{"formula": "diffusion of the Sc self-interstitial along the Σ5 (210)[001] symmetric tilt grain boundary in L12 Al3Sc", "xc": "DFT (r2SCAN)", "remark": "not checked against measurements; the defect's lowest form includes an antisite, and might come apart", "E_segr vs the same defect in bulk Al₃Sc (<0 = bound) [eV]": -3.60}
{"formula": "diffusion of the Al self-interstitial along the coincidence interface of Al3Sc(111) with Si-terminated 3C-SiC(111)", "case": "matched at 4:13 surface cells, rotated by 13.9°, SiC strained by 4.1% and 4.1%", "xc": "DFT (r2SCAN)", "remark": "this method missed its lab check; an idealized interface; metastable, as the host can rebuild around the defect", "E_segr vs the same defect in bulk Al₃Sc (<0 = bound) [eV]": -1.10}
{"formula": "diffusion of the Al vacancy along the coincidence interface of Al3Sc(111) with N-terminated WC-type TaN(0001)", "case": "periodic interface cell with 1:4 surface cells, 0° between the lattices, TaN strain -1.6% × -1.6%", "xc": "DFT (r2SCAN)", "remark": "this method missed its lab check; an idealized interface", "E_segr vs the same defect in bulk Al₃Sc (<0 = bound) [eV]": -0.74}
{"formula": "diffusion of the Al vacancy along the coincidence interface of Al3Sc(111) with Ti-terminated TiN(111)", "case": "matched at 1:4 surface cells, rotated by 0°, TiN strained by -3.4% and -3.4%", "xc": "RPBE", "remark": "the same calculation in r2SCAN missed its lab check; an idealized interface", "E_segr vs the same defect in bulk Al₃Sc (<0 = bound) [eV]": 0.16}
{"formula": "diffusion of the Al vacancy along the coincidence interface of Al3Sc(111) with O-terminated α-quartz SiO2(0001)", "case": "matched at 3:4 surface cells, rotated by 30°, SiO2 strained by 1.7% and 1.7%", "xc": "DFT (PBEsol)", "remark": "the same calculation in r2SCAN missed its lab check; an idealized interface; a lower structure may exist", "E_segr vs the same defect in bulk Al₃Sc (<0 = bound) [eV]": -1.68}